Computed values

- α-cristobalite SiO2(101) with 4.9 single silanols per nm², band of the antisymmetric Si-O stretch of O bonded to two Si (2 modes per cell) at the reacting site after the step O-H* + SiPh(OMe)3 → O-SiPh(OMe)2* + MeOH, 1.6 nm² cell: DFT (PBEsol) (remark: not checked against measurements; another conformer than in r2SCAN+rVV10; the product may have lower forms; rough, from few k-points) in-plane infrared intensity Ix + Iy per cell 69 km/mol
- bare Mo(110), band of the antisymmetric deformation of CH3 bonded to O (2 modes per cell) at the reacting site before the step OMe* → H2C=O* + H* (earlier: OMe is adsorbed alone), 1.1 nm² cell: rev-vdW-DF2 (remark: not checked against measurements) integrated IR absorption intensity per cell, polarised along the surface normal 0.0 km/mol
- clean Ru(0001) surface, band of the antisymmetric C-H stretch of CH3 bonded to three Ru (6 modes per cell) at the reacting site after the step AlMe2* → AlMe* + Me* (earlier: AlMe3 monomer dissociates at its bond to Me), supercell cross-section 1.0 nm²: DFT (PBEsol) (remark: not checked against measurements; one Me had left the Al atom beforehand, which the equation doesn't show; the product may have lower forms) integrated IR absorption intensity per cell, polarised along the surface normal 0.0 km/mol
- β-Si3N4(0001) with NH2 and NH coverages of 6.0 and 6.0 nm⁻², band of the wag of NH2 bonded to Hf and Si (one mode per cell) at the reacting site after the step N-Hf(NH2)(NMe2)2* + NH3 → N-Hf(NH2)2(NMe2)* + HNMe2 (earlier: Hf(NMe2)4 binds at N-H and loses NMe2 as HNMe2, then NH3 replaces the grafted group's NMe2 with NH2, releasing HNMe2), supercell cross-section 1.5 nm²: DFT (PBEsol) (remark: not checked against measurements; another conformer than in r2SCAN+rVV10; the product may have lower forms) integrated IR absorption intensity per cell, polarised along the surface normal 41 km/mol
- Ge(100)-(2×1), with one OH and one H on each dimer, and every OH on the same side of the row, band of the antisymmetric deformation of CH3 bonded to Si (6 modes per cell) at the reacting site after the step O-H* + SiMe3(NMe2) → O-SiMe3* + HNMe2, 1.3 nm² cell: r²SCAN+rVV10 (remark: not checked against measurements; the product may have lower forms) integrated IR absorption intensity per cell, polarised along the surface normal 6.0 km/mol
- (2×1)-reconstructed Si(100) surface with each dimer atom capped by a single H, band of the bend of SiH bonded to three Si (10 modes per cell) at the reacting site before the step Si-H* + Ir(acac)3 → Si-Ir(acac)2* + Hacac, supercell cross-section 1.2 nm²: r²SCAN+rVV10 (remark: not checked against measurements) integrated IR absorption intensity per cell, polarised along the surface normal 1.1 km/mol
- a-InGaZnO4 surface at a coverage of 6.9 OH/nm², band of the symmetric Si-Cl stretch of Cl bonded to Si (the 2nd highest in wavenumber of 3 such; one mode per cell) at the reacting site after the step O-H* + Si2Cl6 → O-Si(SiCl3)Cl2* + HCl (SiCl3 = trichlorosilyl), supercell cross-section 1.2 nm²: DFT (PBEsol) (remark: not checked against measurements; one small patch, and a learned potential made the glass; the product may have lower forms; rough, from few k-points) in-plane infrared intensity Ix + Iy per cell 230 km/mol